Task: estimate the HISS result for LaCuAl2Ga in Fmm2.
Answer: volume 19.3 Å^3/atom

Task: estimate the HISS+SOC result for Zn3STe2 in Imm2.
Answer: computed minimum direct energy gap 2.279 eV

Task: estimate the hybrid DFT (HSE06) result for GaGeSb in P-3m1, #164.
Answer: second-order elastic constant C33 123.7 GPa, second-order elastic constant C44 34.43 GPa, ν (Hill average) 0.230, theoretical Vickers hardness (H_v, empirical model) 5.579 GPa, longitudinal acoustic velocity (polycrystalline average) 4.418 km s⁻¹ and transverse acoustic velocity v_T in polycrystalline form 2.618 km s⁻¹

Task: estimate the DFT (r2SCAN) result for Mg3Nb2O8 (magnesium niobium oxide) in R-3m, #166.
Answer: density ρ 4.133 g cm⁻³, average distance from each atom to its closest neighbor 1.907 angstrom, lattice parameter along the a axis 6.089 angstrom, lattice constant c 14.52 angstrom and average distance between Nb and its 4 nearest neighbours 1.859 angstrom

Task: estimate the DFT (r2SCAN) result for Ba2AlAsO6 in Fm-3m.
Answer: density ρ 6.644 g cm⁻³, average distance from each atom to its closest neighbor 2.077 angstrom, lattice parameter along the a axis 7.788 angstrom and ⟨d⟩ from the Ba site to its 12 NNs 2.754 angstrom

Task: estimate the LDA (VWN) result for In2S3 in R-3c (+1% biaxial strain in the (10-10) plane).
Answer: computed VBM–CBM gap 0.15 eV
Measurements on unstrained In2S3 (I41/amd) find a band gap of 2.1 eV.

Q: What does PET-OMat-S (machine-learned potential) give for intermetallic Ti6Mo2CuNi3 in I4mm, #107?
A: The formation energy per atom is -0.26 eV/atom.

Task: estimate the PET-OMAD-S (machine-learned potential) result for Sn4PbSe5 (tin lead selenide) in I4/m, #87.
Answer: arithmetic mean of the Voigt and Reuss shear moduli 22.21 GPa, Young's modulus E in the Hill approximation 57.99 GPa, ν (Hill average) 0.306, longitudinal acoustic velocity (polycrystalline average) 3.442 km s⁻¹, transverse acoustic velocity v_T in polycrystalline form 1.821 km s⁻¹ and θ_D from the mean sound velocity 202.8 K